DFT results

At the PBEsol level, the band of the scissor of SiH2 bonded to two Ge (one mode per cell) at the reacting site after the step SiH2(g) → SiH2* (at the two atoms of one dimer (bare Ge and bare Ge)) on pristine Si(001)(2×1) (2.4 nm² supercell) (remark: the product may have lower forms) shows a harmonic wavenumber of 830 cm-1.

According to PBEsol at r²SCAN's lattice, the (C_Si–Li_i) defect complex in quartz (SiO2) (P3221, no. 154) (charge 0, C1 symmetry, local vibrational mode: the highest of 3, mainly a stretch of O-C) (remark: its lab check passed, but had no case like this) has a harmonic wavenumber of 1336 cm-1.